Computed values

With r2SCAN+rVV10, we obtain for TlHgCl3 (Pm-3m) an average volume per atom of 28 Å3/atom. With r2SCAN+U, we obtain for TlVMoCl6 (P3m1) a mass per unit volume of 3.55 g/cc and an E_compound − E_competing phases of 21 meV atom⁻¹. Calculations on Lu2Rh14In3 (R-3m) with r2SCAN yield an average volume per atom of 16 Å3/atom. Calculations on chalcopyrite CuAlS2 with DD-RSH-CAM with spin-orbit coupling yield a calculated VBM–CBM gap of 4.0 eV. Experimentally, CuAlS2 (I-42d) has a band gap of 3.5 eV (chalcopyrite). With r2SCAN, we obtain for the (110) surface of B2 ScCd (Pm-3m) a surface formation energy of 1.2 J/m^2. Calculations on AlP (P63) (spin-unpolarized) with r2SCAN yield an E_form of -0.6 eV atom⁻¹. As measured, AlP (zincblende, F-43m) has a formation enthalpy of -164.4 kJ/mol, or -0.8519 eV/atom (298.15 K). Calculations on NbV5Ge2C (Amm2) with r2SCAN yield a compression modulus of 192 GPa. Calculations on LaCoBr (P-3m1) with r2SCAN yield an average volume per atom of 28 Å3/atom.